DFT results

HSE06 on r²SCAN geometries run on a-InGaZnO (In:Ga:Zn = 2:3:1), In atom (bonded to 4 O; to 5 O without the defect; 2.80 Å from the defect) at an O vacancy (charge 0; the missing O was bonded to 3 In and 1 Ga; nearest metals In at 1.7 Å, In at 2.3 Å, Ga at 2.5 Å, Ga at 2.8 Å and In at 2.8 Å) (remark: such values missed their lab check, which had only other elements; a learned potential made the glass) finished: QCC C_Q for In-115 = -192 MHz
HSE run on hexagonal GaN, phosphorus on the nitrogen site complexed with iron on the gallium site (P(N)–Fe(Ga)), charge -1, spin 2, about Cs symmetry, nucleus: Ga with 4 N at 1.95 Å, 4.74 Å from the atom with the most spin finished: nuclear quadrupole coupling constant (NQCC) of gallium-69 = 1.18 MHz, EFG asymmetry (Vxx − Vyy)/Vzz = 0.12, spin-up minus spin-down electron count in the atom's Voronoi cell = 0.006 electrons, s contribution to the site's PAW-sphere spin magnetisation = 0.002 electrons, spin-up minus spin-down p occupation in the atom's PAW sphere = 0.004 electrons